Calculated properties

compound & system & method & remark & ferroelectric switching barrier [meV per formula unit] \\
\hline
polar Pca2₁ ZrO2 with cation-site Y and anion-site H fractions of 3.12% and 1.56% respectively & zero stress, single Zr31YO63H SQS, lowest-energy unconstrained switching path found, 32 f.u. reversed & LDA & not checked against measurements; its saddle is one of uniform reversal & 33.2 \\
polar orthorhombic HfO2 with Ti substituting for 6.25% of the cations & (001) epitaxial film, 0% biaxial strain, alloy modeled by one Hf30Ti2O64 SQS, polarization reversal of 32 formula units along the lowest path found without constraints & HSE06 on r²SCAN+rVV10 geometries & not checked against measurements & 38.6 \\